First-principles data

compound, space group, method, density of states within about 0.4 eV of the Fermi energy [states/eV per atom]
Ag1 Ga10 La2, C2/m, r2SCAN, 0.283